Computed values

According to r²SCAN, SrTaIr2Al [I-4m2] has an Im ε_inter at ħω = 0.5 eV of 53, an Im ε_inter at ħω = 0.75 eV of 39, an Im ε_inter at ħω = 1 eV of 27, an Im ε_inter at ħω = 1.25 eV of 23, an Im ε_inter at ħω = 1.5 eV of 16 and an Im ε_inter at ħω = 2 eV of 19.

At the r2SCAN+U level, Cs2Cu2PuO6 [C2/m] shows a n(Pu 5f) per atom summed over filled states of 4.8, an occupied Pu 5f band centre relative to E_F of -2.40 eV, a n(O 2p) per atom summed over filled states of 4.8 and an occupied O 2p band centre relative to E_F of -3.18 eV.